First-principles data

r²SCAN on HSE06 geometries predicts that a lanthanum substitutional on zirconium in ordered Hf0.5Zr0.5O2 (space group #7) (polar orthorhombic phase, Hf and Zr in alternate (001) planes, charge 0, spin 1/2, about C1 symmetry, nucleus: Zr with 7 O at 2.02 to 2.28 Å, 2.12 Å from the atom with the most spin) (remark: a lower, rearranged state exists; the isotropic part is numerically unsure by about 3 MHz; the isotropic part lacks core polarization; in a test radical the isotropic part was over 25% off the all-electron value) has an isotropic ⁹¹Zr HFCC of 12.9 MHz.
RPBE//r²SCAN+rVV10 gives the reaction CH3* + H* → CH4(g) (recombinative desorption) at two neighbouring atoms of a step's edge (Si-CH3 and Si-H) on otherwise H-terminated Si(001)-(2×1) with nonrebonded SB steps (4.73 nm² supercell) (remark: not checked against measurements; a state with two lone dangling bonds may have a lower, spin-polarized form; its electronic state is in doubt) a reaction energy with products at infinite separation of 1.43 eV, a ΔE_rxn (adsorbed products, before desorption) of 1.53 eV and an energy of desorption of the gaseous product of -0.10 eV.
B2GP-PLYP-D3(BJ)//ωB97X-D3(BJ) gives electron-impact ion-pair formation from gas-phase Pb(OH)2 yielding Pb(OH)⁺ and OH⁻ (remark: not checked against measurements) a thermochemical threshold at 0 K of 8.62 eV.
r²SCAN molecular dynamics gives the recoil ejection of CH3 from the surface of α-cristobalite SiO2(101) with 2.4 OSiMe3 and 2.4 OH per nm² (one run with CH3 recoiling as a unit at an initial 5.055 eV along the outward normal, bound to the surface by 1 C–Si bond, its C starting 1.00 Å below the uppermost atom, 1.63 nm² supercell at 0 K) a force on CH3 at 108.26 fs (positive back toward the surface) of 0.01 eV/Å.
RPBE//rev-vdW-DF2 predicts that CN on Si-terminated hexagonal MoSi2(10-11) (remark: the same calculation in rev-vdW-DF2 missed its lab check; the surface itself rearranges) has a ΔE_form with CH4, NH3 and H2 gases as the energy reference of 2.49 eV.
harmonic transition-state theory on rev-vdW-DF2 gives the reaction HCl* → Cl* + H* on Si-terminated C54-TiSi2(111) precovered with 7.3 Cl per nm² (supercell area of 1.36 nm²) (remark: this method missed its lab check on clean surfaces' barriers; the layer has a lower arrangement that the search missed; the surface itself rearranges; counts from the reactant's rearranged layer; the top may be too high, as its layer is in a higher form than the reactant's; may include a further rebuilding of the surface) a log10 of the probability of reaction per impinging gas molecule at 300 °C, provided the layer does not block it of -2.7.
scalar-relativistic MP2 predicts that an isolated pair of neutral Sc and Ta atoms (lowest electronic state found, relative to the separate atoms) (remark: not checked against measurements) has a pair interaction energy at an interatomic distance of 0.9 Å of 215.0 eV.
r²SCAN+rVV10 predicts that one Nb atom on free-standing monolayer 1H-WS2 with a vacancy of one W and three of its S neighbours (cut from the upper face) (where it lands from above, in a periodic sheet of 77 atoms) has an energy of the highest occupied state referenced to the atom-side vacuum level of -5.45 eV and a lowest unoccupied level relative to vacuum on the atom side of -5.12 eV.